Mn5Zn3O8 (space group No. 81) by r2SCAN+U -> wavenumber of the most intense infrared absorption band 390 cm^-1, IR intensity of the strongest mode 5314 km/mol per formula unit, total integrated infrared absorption intensity per unit volume 40.16 km/mol per Å³, ratio of strongest-line to total infrared intensity (I_max/I_tot) 65 %, highest Γ-point phonon frequency without LO–TO splitting 545 cm^-1